Simulation summary

| Formula | Space group | Functional | Result |
|---|---|---|---|
| N2H7VO5P | P21, no. 4 | r²SCAN+U+rVV10 | electric field gradient (EFG) Vzz at vanadium nuclei 7.57 ×10²¹ V/m²; V-site field-gradient asymmetry parameter 0.06; unsigned quadrupole coupling constant (QCC) of V 9.51 MHz; highest-frequency V NQR line 2.04 MHz; electric field gradient (EFG) Vzz at phosphorus nuclei 2.36 ×10²¹ V/m²; P-site field-gradient asymmetry parameter 0.96 |
| olivine-type Mn2SiS4 | Pnma, no. 62 | r²SCAN | B/G ratio 1.96; P-wave velocity VP 5.67 km/s; speed of sound (transverse waves) 3.12 km/s; average sound velocity 3.48 km/s; Debye temperature 384 K; minimum lattice thermal conductivity 0.91 W/(m K) |